Calculated properties

RPBE//r²SCAN+rVV10 predicts that the reaction WF6 → WF5* + F* (dissociative adsorption) on bare GaN(10-10) (0.99 nm² cell) (remark: not checked against measurements) has an adsorption energy before reaction (negative if bound) of -0.74 eV and a reaction energy ΔE, separated reactants → product of -0.93 eV. PBE0-D3(BJ)/SMD//B3LYP-D4 gives the wet-etch step in which aqueous OH⁻ breaks the Ge-Si bond of the SiGe cluster model GeH2(SiH3)-SiH3 (6 further explicit waters, etchant at 1 mol/L, direct path with no adduct) (remark: this method missed its lab check) a free energy of the pre-reaction complex with respect to the isolated reactants at 25 °C of 32.1 kJ/mol, a relative Gibbs energy ΔG of the intermediate (bond cleaved, incoming group bound to the central atom, 25 °C, separated reactants as zero) of 106.2 kJ/mol, a relative free energy of the second transition structure (H transfer) at 25 °C, with the sum of the isolated reactants set to zero of 116.2 kJ/mol and a G(product complex) − G(separated reactants) at 25 °C of 31.6 kJ/mol. HSE06 (partly with r²SCAN force constants) + T-matrix and Boltzmann transport predicts that Nb on Zn's site in ZnInGaO4 (R3m) (ordered model, charge +3, no free-carrier scattering, 1e20 defects/cm³) (remark: the same calculation in r2SCAN missed its lab check on dopants that give free carriers; the defect's scattering is probably a little low; the real, disordered material conducts heat much less well) has an average defect scattering rate of 0.5 THz phonons from the force-constant difference alone of 0.066 ns⁻¹ and an average defect scattering rate of 1 THz phonons from the force-constant difference alone of 1.7 ns⁻¹. r²SCAN gives an O atom (bonded to 1 Ga and 2 Zn; 3.98 Å from the defect) at an O vacancy (charge 0; the missing O was bonded to 2 Ga and 1 Zn; nearest metals Ga at 1.5 Å, Ga at 1.6 Å, Zn at 1.9 Å, Ga at 3.5 Å and Zn at 3.5 Å) in amorphous multicomponent oxide with In, Ga and Zn cations in a mole ratio of 1:3:2 (remark: such values missed their lab check; a learned potential made the glass) a ¹⁷O quadrupole coupling C_Q (eQV_zz/h) of -3.01 MHz and an asymmetry parameter of the nuclear quadrupole interaction of 0.27. PBEsol on HSE06 geometries gives Al on Y's site next to Zr on Y's site in cubic Y2O3 (Ia-3) (charge 0, spin 1/2, on the Y site with 6 O at a mean 2.28 Å and the Y site with 6 O at a mean 2.28 Å, about C1 symmetry, nucleus: Zr with 6 O at 2.01 to 2.23 Å, part of the defect, 6.01 Å from the atom with the most spin) (remark: not checked against measurements; the sign means little, as η is near 1) a quadrupole interaction constant eQV_zz/h for zirconium-91 of 28.6 MHz. r²SCAN+rVV10 gives interstitial Mo in Ge4SeS3 (P-1) (an ordered alloy) (remark: this charge state isn't settled) a closest molybdenum–sulfur distance, charge state +3 of 2.41 Å. PW6B95-D3(BJ)//ωB97X-D3(BJ) gives the gas-phase ligand exchange AlHF2 + BH3 → AlH2F + BH2F (remark: not checked against measurements) an enthalpy of reaction at 298 K of 31.0 kJ/mol. HSE06 ΔSCF on r²SCAN+rVV10 geometries predicts that a Cl atom (in Cl5Si2; bonded to Si; accepting an H bond from S; one of 5 alike) of the adsorbed product of the step S-H* + Si2Cl6 → S-Si(SiCl3)Cl2* + HCl (SiCl3 = trichlorosilyl) on zinc-blende ZnS(110), with one H2S for each top Zn, a third of them split into SH and H (coverage 0.82 per nm²) (remark: its lab check passed, but had no case like this; the surface is metastable, as it has a lower form; the product may have lower forms) has a Cl 2p3/2 core-level binding energy (CLBE, from the surface's pre-adsorption vacuum level, aligned to one measured peak) of 204.79 eV. r²SCAN+rVV10 on rev-vdW-DF2 geometries predicts that an ordered monolayer of the carboxylic acid C8H8O2 (R-COOH → RCOO* + ½ H2, R = benzyl) on bare Cu(111) (5.21 molecules per nm², 2 per cell) (remark: not checked against measurements) has a reaction energy per molecule relative to the uncoated surface and gas-phase molecules (negative = favorable) of -0.95 eV and a substrate work function before coating of 4.97 eV. RPBE gives Mn replacing Sc at the Σ11(113)[1-10] symmetric tilt GB of L1_2-Al3Sc (one solute atom per 1.11 nm²) (remark: not checked against measurements) a free-surface minus interface segregation energy per solute atom (Rice-Wang, negative = embrittling), with the most stable site on either fracture surface of 0.02 eV. B2GP-PLYP-D3(BJ)//ωB97X-D3(BJ) predicts that the gas-phase dissociation Y(OH)(OEt)2 → Y(OH)(OEt) + OEt (remark: not checked against measurements; a structure keeps a stray imaginary mode) has a bond cleavage energy at 0 K of 4.73 eV. RPBE//rev-vdW-DF2 predicts that hydrogen abstraction from N2H4* by acac*, yielding NH2NH* and Hacac*, on Ir(100) (Hacac: acetylacetone (enol), acac: acetylacetonate) (remark: the barrier may be too low, as DFT didn't follow the whole path) has an activation energy relative to the separately adsorbed reactants of 0.69 eV. r²SCAN ΔSCF on r²SCAN+rVV10 geometries predicts that a Ga atom (in C4H10GaO3; bonded to 2 C, and to 2 O of the surface) of the adsorbed product of the step O-GaEt2* + O3 → O-GaEt(CH2CH2-OOOH)* (earlier: GaEt3 binds at O-H and loses Et as C2H6) on hydroxylated (010) surface of β-Ga2O3 with OH densities of 5.8 nm⁻² (terminal) and 5.8 nm⁻² (bridging) (coverage 0.73 per nm²) (remark: not checked against measurements; the product may have lower forms) has a ΔEB(Ga 2p3/2) referenced to Ga bonded to 3 C in gas-phase Ga(C2H5)3 of -0.72 eV, an initial-state part of the Ga 2p3/2 shift (relative to Ga bonded to 3 C in gaseous GaEt3) of 0.12 eV and a final-state (screening) part of the Ga 2p3/2 shift (relative to Ga bonded to 3 C in gaseous GaEt3) of -0.84 eV. r²SCAN ΔSCF predicts that an O atom (neighbours Ga at 1.84 Å (which has 4 O), Ga at 1.84 Å (4 O), Ga at 1.96 Å (5 O); 2.37 Å from the defect) at an O vacancy (charge +2; the missing O was bonded to 3 Ga; nearest metals Ga at 2.1 Å, Ga at 2.3 Å, Ga at 2.7 Å, Ga at 2.7 Å and Ga at 3.8 Å) in a-In-Ga-O (cation ratio In:Ga = 1:5) (remark: not checked against measurements; a learned potential made the glass; without the cell's charged background, about 0.2 eV higher per unit of positive charge) has a ΔBE(O 1s) relative to the O mean in the defect-free film of 0.56 eV. r²SCAN predicts that an O atom (bonded to 2 In and 1 Zn; 3.25 Å from the defect) at an O vacancy holding one H (charge +1; as H on metal; the missing O was bonded to 1 In and 2 Zn; nearest metals Zn at 1.9 Å, In at 1.9 Å, Zn at 2.4 Å, In at 3.4 Å and In at 3.5 Å) in amorphous In-Zn oxide (In:Zn = 2:1) (remark: such values missed their lab check; a learned potential made the glass) has a ¹⁷O quadrupole coupling C_Q (eQV_zz/h) of 4.40 MHz and an asymmetry parameter of the nuclear quadrupole interaction of 0.53. HISS gives H_i near the a-La2O3/a-SiO2 interface (1.6 Å into the amorphous La2O3 from interface 2, bonded to 1 La + 1 O at charge +1, bonded to 3 La at charge -1) (remark: one site in one model; shallow levels aren't counted) an equilibrium charge state for EF = E_VBM of a-La2O3 of 1 e and an equilibrium charge state at EF = EC in a-La2O3 of -1 e.